Computed values

amorphous Si3N4 surface with 4.3 NH2 nm⁻² and 4.3 NH nm⁻², WF6 adsorbed, 1.16 nm² cell, gas at 10 Pa / transition-state theory on optB88-vdW//r²SCAN+rVV10 (remark: not checked against measurements; one patch of a glass that a learned potential made; the adsorbed molecule has a nearly broken bond; the slab has a lower form) / log10 of the equilibrium fractional coverage by the intact molecule, ignoring reactions (250 °C) -4.5
amorphous SiO2 with 4.1 OH per nm², Mo(C6H6)2 adsorbed, 1.45 nm² cell, gas at 10 Pa / transition-state theory on r²SCAN+rVV10 (remark: not checked against measurements; a structure isn't fully relaxed; one patch of a glass that a learned potential made; the slab has a lower form) / log10 of the equilibrium fractional coverage by the intact molecule, ignoring reactions (250 °C) -3.6
bare W(110), HfCl4 adsorbed on a full inhibitor layer of benzaldehyde (bound by benzaldehyde → C7H5O* + ½ H2; 2.0 per nm²), 1.48 nm² cell, gas at 10 Pa / transition-state theory on rev-vdW-DF2//r²SCAN+rVV10 (remark: not checked against measurements; the inhibitors move aside, over an unknown barrier; with estimated vibrations) / log10 of the equilibrium fractional coverage by the intact molecule, ignoring reactions (250 °C) -3.0
Mo(110) (clean surface), bis(ethylbenzene)molybdenum adsorbed, 1.12 nm² cell, gas at 10 Pa / transition-state theory on optB88-vdW//r²SCAN+rVV10 (remark: not checked against measurements; a structure isn't fully relaxed; crowded by its periodic images; the adsorbed molecule has a nearly broken bond) / log10 of the equilibrium fractional coverage by the intact molecule, ignoring reactions (250 °C) 0.0
amorphous Al2O3 with 7.2 OH/nm², tetrakis(dimethylamido)molybdenum adsorbed on a full inhibitor layer of acetylacetone (enol) (bound by Hacac + OH* → C5H7O2* + H2O; 3.6 per nm²), less one molecule per cell,, 1.11 nm² cell, gas at 10 Pa / transition-state theory on optB88-vdW//r²SCAN+rVV10 (remark: not checked against measurements; one patch of a glass that a learned potential made; the slab has a lower form; with estimated vibrations) / log10 of the equilibrium fractional coverage by the intact molecule, ignoring reactions (250 °C) -5.6
H/O/TiN(111) with a full O layer on the next-layer N sites and an H:O ratio of 1:3, H sitting on O, pentakis(dimethylamido)tantalum adsorbed, 0.93 nm² cell, gas at 10 Pa / transition-state theory on rev-vdW-DF2//r²SCAN+rVV10 (remark: not checked against measurements) / log10 of the equilibrium fractional coverage by the intact molecule, ignoring reactions (250 °C) -7.1
Ru(0001), with a quarter layer of O in hcp hollows (2×2), (dimethylamino)trimethylsilane adsorbed, 1.01 nm² cell, gas at 10 Pa / transition-state theory on r²SCAN+rVV10 (remark: not checked against measurements) / log10 of the equilibrium fractional coverage by the intact molecule, ignoring reactions (250 °C) -3.3
amorphous HfO2 with 6.7 OH/nm², methoxo(methyl)bis(methylcyclopentadienyl)hafnium adsorbed on a full inhibitor layer of acetic acid (bound by AcOH + OH* → C2H3O2* + H2O; 6.7 per nm²), 1.19 nm² cell, gas at 10 Pa / transition-state theory on optB88-vdW//r²SCAN+rVV10 (remark: not checked against measurements; one patch of a glass that a learned potential made; with estimated vibrations) / log10 of the equilibrium fractional coverage by the intact molecule, ignoring reactions (250 °C) -4.7